First-principles data

HfSSe (P3m1, no. 156), +1% biaxial strain in the (0001) plane by PBE+D3(BJ) => lattice strain perpendicular to the (0001) planes -0.413 %
GaAlN2 (P3m1, no. 156), -0.5% biaxial strain in the (0001) plane by DFT (PBEsol) => lattice strain perpendicular to the (0001) planes 0.261 %
NbWS4 (P-6m2, no. 187), +4.5% biaxial strain in the (0001) plane by PBE+D3(BJ) => lattice strain perpendicular to the (0001) planes -1.068 %
Ga2TeSe (R3m, no. 160), -2.25% biaxial strain in the (0001) plane by PBE+D3(BJ) => lattice strain perpendicular to the (0001) planes 1.579 %
CaCu5-type ThNi5, -0.75% biaxial strain in the (0001) plane by DFT (PBEsol) => lattice strain perpendicular to the (0001) planes 0.553 %
NbWSe2Te2 (P3m1, no. 156), -1.5% biaxial strain in the (0001) plane by rev-vdW-DF2 => lattice strain perpendicular to the (0001) planes 0.648 %
PdAu2In3 (R3m, no. 160), +1.5% biaxial strain in the (0001) plane by DFT (PBE) => lattice strain perpendicular to the (0001) planes -1.803 %
Mo6Cu7 (R-3m, no. 166), +2% biaxial strain in the (0001) plane by DFT (PBEsol) => lattice strain perpendicular to the (0001) planes -1.454 %
hafnium(IV) silicate (HfSiO4) (R-3m, no. 166), +1.5% biaxial strain in the (0001) plane by DFT (PBE) => lattice strain perpendicular to the (0001) planes -1.756 %
alpha-ditantalum carbide, -2.4% biaxial strain in the (0001) plane by DFT (PBEsol) => lattice strain perpendicular to the (0001) planes 1.440 %
ScZnAlO4 (R3m, no. 160), -3% biaxial strain in the (0001) plane by DFT (PBEsol) => lattice strain perpendicular to the (0001) planes 2.538 %
AsRuO3 (R3m, no. 160), -0.8% biaxial strain in the (0001) plane by DFT-LDA => lattice strain perpendicular to the (0001) planes 1.340 %
Nb2CN (R-3m, no. 166), +1.2% biaxial strain in the (0001) plane by DFT-LDA => lattice strain perpendicular to the (0001) planes -1.170 %
Cd2Zn3S3Se2 (R3m, no. 160), +0.8% biaxial strain in the (0001) plane by DFT-LDA => lattice strain perpendicular to the (0001) planes -0.596 %
Hf2Si3C4Ge (R3m), +1.5% biaxial strain in the (0001) plane by rev-vdW-DF2 => lattice strain perpendicular to the (0001) planes -0.717 %
NbMoSe3Te (P3m1, no. 156), -0.8% biaxial strain in the (0001) plane by PBE+D3(BJ) => lattice strain perpendicular to the (0001) planes 0.354 %
WMoS2Se2 (P-6m2, no. 187), +1.2% biaxial strain in the (0001) plane by PBE+D3(BJ) => lattice strain perpendicular to the (0001) planes -0.416 %
2H-WSSe (P63mc, no. 186), -1% biaxial strain in the (0001) plane by PBE+D3(BJ) => lattice strain perpendicular to the (0001) planes 0.359 %
Zn2SnSiO6 (R3, no. 146), +2.4% biaxial strain in the (0001) plane by DFT (PBEsol) => lattice strain perpendicular to the (0001) planes -1.579 %
CrVO3 (R32, no. 155), -2% biaxial strain in the (0001) plane by DFT (PBE) => lattice strain perpendicular to the (0001) planes 1.962 %
NbSi5C6 (P3m1, no. 156), -0.8% biaxial strain in the (0001) plane by DFT (PBEsol) => lattice strain perpendicular to the (0001) planes 0.269 %
Cd4SeTe3 (P3m1, no. 156), -1% biaxial strain in the (0001) plane by DFT (PBE) => lattice strain perpendicular to the (0001) planes 0.775 %
Hf2Zr3TiN6 (P3m1, no. 156), -3.6% biaxial strain in the (0001) plane by DFT (PBEsol) => lattice strain perpendicular to the (0001) planes 3.023 %
CdHgSTe (P3m1, no. 156), -0.8% biaxial strain in the (0001) plane by DFT (PBEsol) => lattice strain perpendicular to the (0001) planes 0.658 %